Task: estimate the r²SCAN result for an Al-on-Ni antisite in NiAl (nickel monoaluminide) (space group Pm-3m).
Answer: Ω_rel (supercell size: 216 sites) 6.7 Å³, d_min(defect–Al) 2.60 Å and net atomic charge of the Al defect atom from Bader analysis 0.03 e

Q: What does r2SCAN + spin-orbit coupling give for Pt8In2As (space group P4/mmm) (r2SCAN structure)?
A: The ρ₀λ product along a (constant mean free path approximation) is 22.4 ×10⁻¹⁶ Ω m², the product of bulk resistivity and electron mean free path for current along c, with constant mean free path is 42.3 ×10⁻¹⁶ Ω m² and the product of bulk resistivity and electron mean free path ρ_0λ (constant λ, conductivity averaged over directions) is 26.6 ×10⁻¹⁶ Ω m².

Task: estimate the optB88-vdW//rev-vdW-DF2 result for the reaction MoO(OH)Cl2* → MoOCl2* + OH* on Mo(321) (remark: this method puts whole depositions too far uphill).
Answer: ΔE_rxn (species adsorbed separately) -0.45 eV

Q: What does r2SCAN + spin-orbit coupling + Boltzmann transport give for D8m pentatungsten trisilicide (remark: the same calculation in r2SCAN missed its lab check; the mean free path is too short for Boltzmann transport to be reliable)?
A: The a-axis electron mean free path at 295 K, ρλ/ρ_ph is 2.85 nm, the c-axis electron mean free path at 295 K, ρλ/ρ_ph is 2.52 nm, the current-weighted electron MFP along a at 295 K is 3.17 nm and the current-weighted electron mean free path along the c axis at 295 K is 2.85 nm.

Q: What does optB88-vdW//rev-vdW-DF2 give for the reaction CH2CHC* → CHCHC* + H* on Al-terminated θ-CuAl2(001) (remark: the same calculation in rev-vdW-DF2 missed its lab check)?
A: The reaction barrier measured from the adsorbed reactant is 1.43 eV.

Q: What does RPBE//rev-vdW-DF2 give for the elementary step CH2CHCHCH2* + * → CH2CHCHCH* + H* on Ru(0001) (remark: not checked against measurements)?
A: The ΔE_rxn (species adsorbed separately) is -0.28 eV.

Task: estimate the rev-vdW-DF2 on r2SCAN+rVV10 geometries result for the reaction Si-Si + NH3 → Si-NH2 + H-Si of one molecule with one Si-Si bond in hydrogenated amorphous SiC with 42 atomic percent hydrogen (simulated as Si40C44H60) (at one 2.31 Å bond picked as typical, with the attacked Si bonded to 1 H, 2 C and 1 Si, and the leaving Si to 2 C and 2 Si at angles of 103°, 113° and 114° to the bond) (remark: not checked against measurements; the glass is a bond-switching model).
Answer: pre-reactive complex energy relative to the separated reactants (free molecule and empty glass) 0.02 eV

Q: What does ωB97M-V/SMD//B3LYP-D4 give for Ge–H bond cleavage in the germanium cluster model GeH(GeH3)2-H by OH⁻ in aqueous solution (6 further explicit waters, etchant at 1 mol/L, direct path with no adduct) (remark: this method missed its lab check)?
A: The electronic energy of the pre-reaction complex with respect to the separated reactants is -28.7 kJ mol⁻¹, the electronic energy of the reaction intermediate (bond broken, new group bound to the centre) relative to the isolated reactants is 57.8 kJ mol⁻¹, the second-step (H transfer) transition-state electronic energy relative to the reactants at infinite separation is 71.3 kJ mol⁻¹ and the ΔE_elec of the product complex vs. separated reactants is -7.5 kJ mol⁻¹.

Task: estimate the r2SCAN + transition-state theory result for oxygen vacancy in amorphous InGaZnO4 (cooling rate 270 K/ps) (168-atom sample no. 8) (remark: a learned potential made the glass; not checked against measurements; corrected for the glass's own relaxation).
Answer: Arrhenius activation energy of the defect diffusivity (q = +2, 100–400 °C) 1.24 eV and log D_0 (base 10, D_0 in cm²/s) from the Arrhenius relation D = D_0 exp(-E_a/kT), q = +2, 100 to 400 °C -2.0

Task: estimate the transition-state theory on optB88-vdW//r2SCAN+rVV10 result for the reaction C2H5* + H2O → C2H6 + OH* at a full inhibitor layer of iodoethane (bound by EtI → C2H5* + I*; 2.7 per nm²) on bare Cu(111) (1.48 nm² cell, gas at 10 Pa) (remark: r2SCAN+rVV10 missed its lab check on layers' densities and losses).
Answer: Arrhenius activation energy of the reaction from the adsorbed state at 250 °C 0.37 eV, log10 of the rate constant from the adsorbed state in s⁻¹ at 250 °C 8.9, log10 of the rate constant of the reverse reaction in s⁻¹ at 250 °C -3.6, k_B T² d ln k_des/dT for the gaseous product at 250 °C 0.31 eV, common logarithm of k_des in s⁻¹ for the volatile product at 250 °C 11.0 and log10 γ (γ = reaction probability per collision) at 250 °C -7.4

Task: estimate the RPBE at r2SCAN's lattice result for Sn at a substitutional site adjacent to a H interstitial defect in c-elemental silicon (charge +1, Cs symmetry, local vibrational mode: the highest of 2, mainly a stretch of Si-H) (remark: rough, as the stretch pulls hard on its neighbours).
Answer: harmonic mode frequency ω (64-site supercell, Brillouin zone sampled at one point) 2003 cm⁻¹

Q: What does HSE06 + one-dimensional multiphonon theory give for a vacancy of O in β-Ga2O3 (space group C2/m) (on the O site with 4 Ga neighbours at a mean 2.01 Å, net spin 0 μB at charge +2 and 1 μB at charge +1, in a metastable form at charge +1) (remark: one charge is never the lowest (negative U); from an extrapolated curve; near or past the s-wave limit, so it only shows fast capture; such values missed their lab check badly, and real capture can be far faster)?
A: The direct NMP electron capture cross section, 300 K, charge state +2 is 3.4e-13 cm², the direct NMP electron capture cross section, 150 K, charge state +2 is 1.9e-13 cm², the direct NMP electron capture cross section, 450 K, charge state +2 is 4.4e-13 cm², the electron trapping coefficient at 300 K via direct multiphonon emission, trap charge state +2 prior to capture is 7.6e-06 cm³/s and the activation energy of the electron capture cross-section near 300 K, charge state +2 is 0.02 eV.

Q: What does r²SCAN give for a Sn-on-Si substitution adjacent to a H interstitial defect in α-quartz silicon(IV) oxide (charge -1, C1 symmetry)?
A: The H–O bond length at the defect (72-site supercell, single k-point) is 0.992 Å, the hydrogen–oxygen contact distance to the closest acceptor in front of the defect's H (supercell of 72 sites, single-k-point sampling) is 1.529 Å and the total magnetic moment (spin contribution) is 0 μ_B.

Task: estimate the RPBE//rev-vdW-DF2 result for the reaction Al(C2H5)(acac)* → Al(acac)* + C2H5* on Al-terminated RuAl(100) (acac: acetylacetonate) (remark: this method puts whole depositions too far uphill).
Answer: ΔE_rxn (species adsorbed separately) 0.71 eV

Task: estimate the HSE06 on r2SCAN+rVV10 geometries result for a free-standing (101) film of 3 cation layers cut from tetragonal (P42/nmc) ZrO2 (indexed on a 3.6 × 3.6 × 5.2 Å cell, with 4 H2O taken up on each face per 45 Å² cell) (remark: the same calculation in r2SCAN+rVV10 missed its lab check).
Answer: E_surf (mean of both faces, relative to the crystal and free H2O at 0 K) -0.19 J/m² and [E(slab + n H2O) − E(bare slab) − n E(H2O)]/n -0.949 eV

Q: What does r2SCAN+rVV10 give for GeH4 adsorbed on β-Si3N4(0001) with 6.0 OH and 6.0 NH per nm² (coverage 0.67 per nm², intact) (remark: the surface is metastable, as it has a lower form)?
A: The nearest nonbonded approach of adsorbate Ge to surface O is 3.38 Å and the largest change in Ge-H bond length on adsorption is 0.006 Å.